Calculations on the H interstitial near the SiO$_{2}$/4H-SiC(1-100) interface (z = 1.7 Å into a-SiO$_{2}$ (z = 0 at interface 1), nearest bonded atoms 1 O at q = +1 and 1 O at q = -1) with HSE06 (remark: one site in one model; its rebonding leaves an atom further out short of a bond; involves a charge that breaks a bond of the interface's own; the H stays a proton, with its electrons on the stack's own atoms; this method missed its lab check) yield an effective correlation energy U (charge 0) of 0.88 eV.